Simulation summary

Compound, Symmetry, Theory, Electronic DOS in a window of about ±0.4 eV centered on the Fermi energy [states/eV per atom]
V4C3, Cmmm, v2-sregTM, 0.590